Computed values

InGaZnO4 (R3m) with S on 6.25% of the O sites (3.1×10²¹ cm⁻³), crystal with Ga and Zn in separate layers, periodic array of neutral dopants, site beside 1 Ga and 3 Zn, at the undoped r2SCAN lattice, site symmetry 3m by DFT-r2SCAN (remark: not checked against measurements; another form is close in energy, and other methods may prefer it) -> Δc/c upon cell relaxation 2.058 %, basal-plane strain upon cell relaxation 0.845 %, lattice strain Δa/a_0 normalised by the number of dopant atoms per unit volume 4.07 Å^3, calculated bandgap shift caused solely by the dopants' lattice strain -0.165 eV
P63mc 4H-SiC with 6.25% N occupancy of the C sublattice (3.0×10²¹ cm⁻³), periodic array of neutral dopants, site beside 4 Si (quasi-cubic), at the undoped r2SCAN lattice, site symmetry 3m by DFT-r2SCAN (remark: not checked against measurements; another form is close in energy, and other methods may prefer it) -> Δc/c upon cell relaxation -0.189 %, basal-plane strain upon cell relaxation -0.170 %, lattice strain Δa/a_0 normalised by the number of dopant atoms per unit volume -0.58 Å^3, calculated bandgap shift caused solely by the dopants' lattice strain 0.001 eV